Simulation summary

Task: estimate the r2SCAN result for a Ti–N defect pair (Ti_Hf–N_O) in polar orthorhombic HfO2 [Pca21] (charge +3, at a 3-fold site of O, C1 symmetry) (remark: the structure may be metastable in r2SCAN).
Answer: average N–O bond length over 2 bonds to the defect N 1.447 Å and total spin moment m_spin 0 μ_B

Task: estimate the r2SCAN result for Al on Hf's site next to N on O's site in HfZrO4 [Pc] (polar orthorhombic phase, Hf and Zr in alternate (001) planes, charge +3, at a 3-fold site of O, C1 symmetry).
Answer: average N–O bond length over 2 bonds to the defect N 1.346 Å, average Al–O bond length over 3 bonds to the defect Al 1.824 Å and total spin moment m_spin 1 μ_B